Task: estimate the r2SCAN on rescaled PBEsol geometries result for a free-standing 0.84 nm diameter [111] nanowire of CoAl [Pm-3m] (24 atoms per repeat, as Al12Co12) (remark: this method missed its lab check on elements' work functions).
Answer: electron work function 4.58 eV

Task: estimate the rev-vdW-DF2 result for the (CH3)3CN(ads) layer on hex-MoSi2(10-11) (Si-term.) (1.07 nm² cell).
Answer: work function at a coverage of 0.9 per nm² 4.45 eV, mean atoms-in-molecules (Bader) net charge per adsorbate at 0.9 per square nanometre -1.38 e, work function at a coverage of 1.9 per nm² 4.02 eV, mean atoms-in-molecules (Bader) net charge per adsorbate at 1.9 per square nanometre -1.43 e, work function at a coverage of 2.8 per nm² 3.77 eV and mean atoms-in-molecules (Bader) net charge per adsorbate at 2.8 per square nanometre -1.44 e

Q: What does rev-vdW-DF2 give for CHC-covered Co(0001) (0.85 nm² cell)?
A: The work function at a coverage of 8.2 per nm² is 3.94 eV and the mean atoms-in-molecules (Bader) net charge per adsorbate at 8.2 per square nanometre is -0.66 e.

Task: estimate the RPBE//r2SCAN+rVV10 result for the W(110) surface carrying 28.3 adsorbed oxygen atoms per nm², with no termination before adsorption (0.85 nm² cell) (remark: a rebuilt layer, which a real surface needn't reach; r2SCAN+rVV10 missed its lab check on level shifts).
Answer: E_vac − EF 6.55 eV and work function change relative to the unmodified surface 1.91 eV

Task: estimate the rev-vdW-DF2//r2SCAN+rVV10 result for clean Pt(111) (0.80 nm² cell) (remark: r2SCAN+rVV10's magnetism here may be an artefact).
Answer: E_vac − EF 5.93 eV

Q: What does rev-vdW-DF2 give for layer of P adatoms on the Si-terminated (110) surface of Mo5Si3 (1.01 nm² cell)?
A: The work function at a coverage of 1.0 per nm² is 5.01 eV, the mean atoms-in-molecules (Bader) net charge per adsorbate at 1.0 per square nanometre is -0.68 e, the work function at a coverage of 4.0 per nm² is 5.20 eV, the mean atoms-in-molecules (Bader) net charge per adsorbate at 4.0 per square nanometre is -0.81 e, the work function at a coverage of 6.0 per nm² is 5.10 eV and the mean atoms-in-molecules (Bader) net charge per adsorbate at 6.0 per square nanometre is -0.76 e.

Task: estimate the r2SCAN+rVV10 result for an inhibitor layer of 1,3-diisopropylimidazol-2-ylidene (bound by IiPr → C9H15N2* + ½ H2) on clean Ru(0001) (1.57 nm² cell, 0.6 molecules per nm²).
Answer: work function φ 3.83 eV

Task: estimate the r2SCAN+rVV10 result for Mo grown pseudomorphically on the clean TiN(100) surface (1 monolayer).
Answer: E_vac − EF 4.35 eV, d_min between first-ML atoms and substrate N 2.01 Å, q_Bader per atom (first layer) 0.06 e, magnitude of the Hirshfeld spin moment per top-layer atom 0.30 μB and Ed − EF of the surface layer -0.11 eV

Q: What does RPBE//r2SCAN+rVV10 give for the Cu(111) surface carrying 9.1 adsorbed chlorine atoms per nm², with no termination before adsorption (0.66 nm² cell) (remark: r2SCAN+rVV10 missed its lab check on level shifts)?
A: The E_vac − EF is 5.66 eV and the work function change relative to the unmodified surface is 1.00 eV.

Task: estimate the r2SCAN+rVV10 result for the Ni(110) surface carrying 5.9 adsorbed hydrogen atoms per nm², with no termination before adsorption (0.68 nm² cell) (remark: its electronic state is in doubt; this method missed its lab check on level shifts).
Answer: E_vac − EF 4.42 eV and work function change relative to the unmodified surface 0.11 eV

Q: What does rev-vdW-DF2 give for CH3O-covered Mo(110) (1.12 nm² cell) (remark: the surface itself rearranges; at best metastable in rev-vdW-DF2; a forced packing, past saturation)?
A: The work function at a coverage of 13.4 per nm² is 2.97 eV and the mean atoms-in-molecules (Bader) net charge per adsorbate at 13.4 per square nanometre is -0.59 e.

Q: What does r2SCAN give for a free-standing 1.21 nm thick (110) film of NiAl [Pm-3m] (6 atomic layers, with 8.6 H atoms/nm² adsorbed in an ordered layer on the top face) (remark: this method missed its lab check on elements' work functions)?
A: The average work function of the top and bottom surfaces is 4.58 eV.

Task: estimate the rev-vdW-DF2 result for CHC adlayer on Si-terminated NiSi2(111) (1.15 nm² cell) (remark: the surface itself rearranges).
Answer: work function at a coverage of 6.1 per nm² 4.13 eV, mean atoms-in-molecules (Bader) net charge per adsorbate at 6.1 per square nanometre -2.01 e, work function at a coverage of 7.8 per nm² 3.95 eV, mean atoms-in-molecules (Bader) net charge per adsorbate at 7.8 per square nanometre -2.07 e, work function at a coverage of 8.7 per nm² 3.82 eV and mean atoms-in-molecules (Bader) net charge per adsorbate at 8.7 per square nanometre -2.11 e

Q: What does r2SCAN+rVV10 give for TiN(100) + 11.2 H/nm² (adsorbed on the bare surface) (0.71 nm² cell) (remark: a rebuilt layer, which a real surface needn't reach)?
A: The E_vac − EF is 2.54 eV and the work function change relative to the unmodified surface is -0.26 eV.

Task: estimate the RPBE on rescaled r2SCAN geometries result for a free-standing 0.45 nm thick (100) film of IrAl [Pm-3m] (3 atomic layers, both faces Al-terminated) (remark: this method missed its lab check on elements' work functions).
Answer: electron work function 4.30 eV

Task: estimate the RPBE//r2SCAN+rVV10 result for initially bare RuAl(110), after adsorbing 8.0 S per nm² (1.00 nm² cell) (remark: r2SCAN+rVV10 missed its lab check on level shifts; r2SCAN+rVV10's magnetism here may be an artefact).
Answer: E_vac − EF 5.26 eV and work function change relative to the unmodified surface 0.68 eV

Task: estimate the rev-vdW-DF2 result for an adlayer of EtCp on Ir(211) (1.82 nm² cell) (remark: a forced packing, past saturation).
Answer: work function at a coverage of 3.8 per nm² 3.94 eV, mean atoms-in-molecules (Bader) net charge per adsorbate at 3.8 per square nanometre -0.23 e, work function at a coverage of 4.4 per nm² 3.72 eV and mean atoms-in-molecules (Bader) net charge per adsorbate at 4.4 per square nanometre -0.21 e

Q: What does rev-vdW-DF2 give for an adlayer of CH3 on Si-terminated HfSi(210) (axes b < c < a) (1.07 nm² cell) (remark: the surface itself rearranges; at best metastable in rev-vdW-DF2; a forced packing, past saturation)?
A: The work function at a coverage of 12.2 per nm² is 4.07 eV and the mean atoms-in-molecules (Bader) net charge per adsorbate at 12.2 per square nanometre is -0.60 e.

Task: estimate the r2SCAN result for a free-standing (111) slab, 1.1 nm thick, of rhodium [Fm-3m] (5 atomic layers, with 8 Cl atoms/nm² adsorbed in an ordered layer on the top face) (remark: this method missed its lab check on elements' work functions).
Answer: average work function of the top and bottom surfaces 5.13 eV

Task: estimate the PBEsol on rescaled r2SCAN geometries result for a free-standing (110) slab, 0.75 nm thick, of cobalt disilicide [Fm-3m] (4 atomic layers, with 5 F atoms/nm² adsorbed in an ordered layer on the top face) (remark: this method missed its lab check on elements' work functions).
Answer: average work function of the top and bottom surfaces 5.31 eV

Q: What does rev-vdW-DF2 give for the Sc/Si-terminated ScSi(010) surface with a layer of adsorbed CH3C (lattice parameters c < a < b) (1.16 nm² cell)?
A: The work function at a coverage of 3.4 per nm² is 2.94 eV, the mean atoms-in-molecules (Bader) net charge per adsorbate at 3.4 per square nanometre is -1.66 e, the work function at a coverage of 4.3 per nm² is 2.96 eV, the mean atoms-in-molecules (Bader) net charge per adsorbate at 4.3 per square nanometre is -1.71 e, the work function at a coverage of 5.2 per nm² is 3.04 eV and the mean atoms-in-molecules (Bader) net charge per adsorbate at 5.2 per square nanometre is -1.68 e.

Q: What does r2SCAN+rVV10 give for a coherent epitaxial Ta film on Al(100) (2 monolayers)?
A: The E_vac − EF is 5.07 eV, the d_min between first-ML atoms and substrate Al is 2.86 Å, the magnitude of the Hirshfeld spin moment per top-layer atom is 0.00 μB and the Ed − EF of the surface layer is 1.06 eV.

Q: What does rev-vdW-DF2 give for atomic fluorine adsorbed as a layer on Si-terminated tetragonal WSi2(112) (1.24 nm² cell)?
A: The work function at a coverage of 0.8 per nm² is 4.84 eV, the mean atoms-in-molecules (Bader) net charge per adsorbate at 0.8 per square nanometre is -0.87 e, the work function at a coverage of 2.4 per nm² is 5.32 eV, the mean atoms-in-molecules (Bader) net charge per adsorbate at 2.4 per square nanometre is -0.86 e, the work function at a coverage of 4.8 per nm² is 6.13 eV and the mean atoms-in-molecules (Bader) net charge per adsorbate at 4.8 per square nanometre is -0.86 e.

Task: estimate the rev-vdW-DF2 result for atomic chlorine adsorbed as a layer on Co/Si-terminated CoSi(100) (1.17 nm² cell) (remark: the surface itself rearranges).
Answer: work function at a coverage of 8.5 per nm² 5.66 eV, mean atoms-in-molecules (Bader) net charge per adsorbate at 8.5 per square nanometre -0.62 e, work function at a coverage of 10.2 per nm² 5.54 eV, mean atoms-in-molecules (Bader) net charge per adsorbate at 10.2 per square nanometre -0.59 e, work function at a coverage of 11.1 per nm² 5.80 eV and mean atoms-in-molecules (Bader) net charge per adsorbate at 11.1 per square nanometre -0.57 e

Q: What does r2SCAN+rVV10 give for a coherent epitaxial Zn film on Al(100) (3 monolayers)?
A: The E_vac − EF is 4.33 eV, the d_min between first-ML atoms and substrate Al is 2.76 Å and the magnitude of the Hirshfeld spin moment per top-layer atom is 0.00 μB.

Q: What does PBEsol on rescaled r2SCAN geometries give for a free-standing 0.32 nm thick (001) film of RhSi [Pnma] (4 atomic layers, both faces Si-terminated and cut 0.93 Å above the next Rh layer) (remark: this method missed its lab check on elements' work functions; the relaxation wasn't fully converged)?
A: The electron work function is 4.78 eV.

Q: What does rev-vdW-DF2 give for an adlayer of CHC on Ni/Si-terminated NiSi(111) (1.16 nm² cell) (remark: the surface itself rearranges)?
A: The work function at a coverage of 6.0 per nm² is 3.85 eV, the mean atoms-in-molecules (Bader) net charge per adsorbate at 6.0 per square nanometre is -1.88 e, the work function at a coverage of 6.9 per nm² is 3.76 eV, the mean atoms-in-molecules (Bader) net charge per adsorbate at 6.9 per square nanometre is -1.92 e, the work function at a coverage of 9.5 per nm² is 3.60 eV and the mean atoms-in-molecules (Bader) net charge per adsorbate at 9.5 per square nanometre is -1.59 e.

Task: estimate the rev-vdW-DF2 result for lone nickel atom on a free-standing one-layer 1H-TaS2 membrane with one missing S atom in the top face (where it lands from above, in a periodic sheet of 47 atoms).
Answer: work function on the adatom side of the sheet 5.93 eV

Q: What does r2SCAN+rVV10 give for a coherent epitaxial Cu film on Rh(100) (2 monolayers)?
A: The E_vac − EF is 4.55 eV, the d_min between first-ML atoms and substrate Rh is 2.62 Å, the q_Bader per atom (first layer) is 0.09 e, the magnitude of the Hirshfeld spin moment per top-layer atom is 0.00 μB and the Ed − EF of the surface layer is -2.25 eV.

Q: What does r2SCAN+rVV10 give for a coherent epitaxial Cu film on Ir(111) (1 monolayer)?
A: The E_vac − EF is 4.94 eV, the d_min between first-ML atoms and substrate Ir is 2.60 Å, the q_Bader per atom (first layer) is 0.11 e, the magnitude of the Hirshfeld spin moment per top-layer atom is 0.00 μB and the Ed − EF of the surface layer is -2.26 eV.

Task: estimate the PBEsol on rescaled r2SCAN geometries result for a free-standing 0.49 nm diameter [110] nanowire of RhAl [Pm-3m] (6 atoms per repeat, as Al3Rh3) (remark: this method missed its lab check on elements' work functions; counted from a Fermi level inside its gap).
Answer: electron work function 4.45 eV

Q: What does rev-vdW-DF2 give for CN(ads) on Ti5Si3(0001), mixed Si–Ti termination (1.44 nm² cell) (remark: the surface itself rearranges; at best metastable in rev-vdW-DF2; the program warned about an electronic state)?
A: The work function at a coverage of 9.7 per nm² is 6.26 eV and the mean atoms-in-molecules (Bader) net charge per adsorbate at 9.7 per square nanometre is -1.57 e.